magnesium titanium vanadium oxide MgTiVO₄ in Cm
functional: DFT (r2SCAN)
remark: not the ground state
net moment: 0.3 μB per atom

Mn4CoAl5 in P4/mmm, -0.5% biaxial strain in the (001) plane
functional: WC
net moment: 0.9 μB per atom

MnPtCo3Ni3 in Amm2, +0.5% biaxial strain in the (010) plane
functional: DFT (PBEsol)
net moment: 1.3 μB per atom

titanium chromium antimonide TiCrSb in Pnma, at the lattice parameters of ZrCrSb
functional: hybrid DFT (HSE06)
remark: doubtful
net moment: 0.0 μB per atom

UNCl in P4/nmm
functional: OFR2
net moment: 0.7 μB per atom

CuAlF6 in P-3, -1.6% biaxial strain in the (0001) plane
functional: hybrid DFT (HSE06)
remark: doubtful
net moment: 0.1 μB per atom

MnFeCoNi intermetallic in R3m, biaxially strained by +1.5% in the (0001) plane
functional: optPBE-vdW
net moment: 0.9 μB per atom
observed: unstrained MnFeCoNi (fcc, Fm-3m): saturation moment per atom 0.19 μB (as-cast, not at 0 K)

Sc5CoGa4 in P4/mmm
functional: DFT (LDA)
net moment: 0.0 μB per atom